Simulation summary

tetragonal Cu₃NbO₄ [I4̄2m] by r2SCAN -> D_calc 5.83 g/cc, energy relative to the most stable decomposition products 209 meV atom⁻¹, electronic DOS g(EF) 0.04 per eV per atom
cubic KBe₄P₃ [P4̄3m] by r2SCAN -> D_calc 1.99 g/cc, energy relative to the most stable decomposition products 255 meV atom⁻¹, cohesive energy per atom 3.50 eV per atom, electronic DOS g(EF) 0.24 per eV per atom
monoclinic CrMnAsF [P2/m] by r2SCAN+rVV10 -> D_calc 5.67 g/cc, energy relative to the most stable decomposition products 102 meV atom⁻¹, cohesive energy per atom 4.00 eV per atom, electronic DOS g(EF) 0.23 per eV per atom
monoclinic Bi₂CdS₄ [C2/m] by r2SCAN+rVV10 -> D_calc 6.40 g/cc, energy relative to the most stable decomposition products -1 meV atom⁻¹, cohesive energy per atom 3.21 eV per atom
monoclinic Tl₄TiO₄ [P2₁/c] by r2SCAN -> D_calc 7.19 g/cc, energy relative to the most stable decomposition products 4 meV atom⁻¹, cohesive energy per atom 4.31 eV per atom
monoclinic Ca₃ZrO₅ [C2/m] by r2SCAN -> D_calc 3.60 g/cc, energy relative to the most stable decomposition products 55 meV atom⁻¹, cohesive energy per atom 6.28 eV per atom
tetragonal Tb₂FeGa₈ [P4/mmm] by r2SCAN -> D_calc 7.80 g/cc, energy relative to the most stable decomposition products 20 meV atom⁻¹, electronic DOS g(EF) 0.32 per eV per atom
monoclinic Ge₂IrO₆ [C2/c] by r2SCAN -> D_calc 6.45 g/cc, energy relative to the most stable decomposition products 206 meV atom⁻¹, cohesive energy per atom 4.87 eV per atom
orthorhombic Ir₄Ge₃ [Pnma] by r2SCAN -> D_calc 14.90 g/cc, energy relative to the most stable decomposition products 137 meV atom⁻¹, cohesive energy per atom 5.88 eV per atom, electronic DOS g(EF) 0.44 per eV per atom
rhombohedral TiVO₃ [R3̄] by r2SCAN+U -> D_calc 4.65 g/cc, energy relative to the most stable decomposition products -29 meV atom⁻¹
Li2Cu2O3 [P-1] by r2SCAN -> D_calc 4.57 g/cc, energy relative to the most stable decomposition products 19 meV atom⁻¹, cohesive energy per atom 4.09 eV per atom
monoclinic CaBe(CO₃)₂ [Pc] by r2SCAN -> D_calc 2.29 g/cc, energy relative to the most stable decomposition products 28 meV atom⁻¹, cohesive energy per atom 6.01 eV per atom
tetragonal Cu₃Ga₂Sb₃ [P4/mmm] by r2SCAN+rVV10 -> D_calc 7.57 g/cc, energy relative to the most stable decomposition products 253 meV atom⁻¹, cohesive energy per atom 3.21 eV per atom, electronic DOS g(EF) 0.33 per eV per atom
monoclinic SnWO₃ [P2₁/c] by r2SCAN+rVV10 -> D_calc 8.17 g/cc, energy relative to the most stable decomposition products 60 meV atom⁻¹, cohesive energy per atom 5.93 eV per atom, electronic DOS g(EF) 0.15 per eV per atom
monoclinic Nb₂VMn₆ [Cm] by r2SCAN -> D_calc 7.31 g/cc, energy relative to the most stable decomposition products 106 meV atom⁻¹, cohesive energy per atom 4.07 eV per atom, electronic DOS g(EF) 0.78 per eV per atom
scheelite-type ZrGeO₄ by r2SCAN -> D_calc 6.02 g/cc, energy relative to the most stable decomposition products -15 meV atom⁻¹, cohesive energy per atom 6.29 eV per atom
monoclinic SnSb₂O₇ [C2/c] by r2SCAN+rVV10 -> D_calc 6.79 g/cc, energy relative to the most stable decomposition products 2 meV atom⁻¹, cohesive energy per atom 4.53 eV per atom
orthorhombic Mg₂CoO₄ [Imma] by r2SCAN+U -> D_calc 4.05 g/cc, energy relative to the most stable decomposition products 77 meV atom⁻¹
Nb3V2Ge [P21/m] by r2SCAN -> D_calc 7.82 g/cc, energy relative to the most stable decomposition products 39 meV atom⁻¹, cohesive energy per atom 5.67 eV per atom, electronic DOS g(EF) 0.75 per eV per atom
Ca2Pd2O5 [Pmc21], no spin by r2SCAN -> D_calc 5.50 g/cc, cohesive energy per atom 4.71 eV per atom
monoclinic TiTa₃N₆ [P2₁/c] by r2SCAN -> D_calc 10.44 g/cc, energy relative to the most stable decomposition products 57 meV atom⁻¹, cohesive energy per atom 7.08 eV per atom, electronic DOS g(EF) 0.15 per eV per atom
BaY2Mg2C3 [Pm] by r2SCAN -> D_calc 3.61 g/cc, energy relative to the most stable decomposition products 137 meV atom⁻¹, cohesive energy per atom 4.76 eV per atom, electronic DOS g(EF) 0.57 per eV per atom
trigonal V₃Mn₂Co [P3̄m1] by r2SCAN -> D_calc 7.45 g/cc, energy relative to the most stable decomposition products 67 meV atom⁻¹, cohesive energy per atom 4.34 eV per atom, electronic DOS g(EF) 0.44 per eV per atom
orthorhombic Fe₃CoB₂ [Fmm2] by r2SCAN+rVV10 -> D_calc 7.69 g/cc, energy relative to the most stable decomposition products 15 meV atom⁻¹, cohesive energy per atom 5.64 eV per atom, electronic DOS g(EF) 0.51 per eV per atom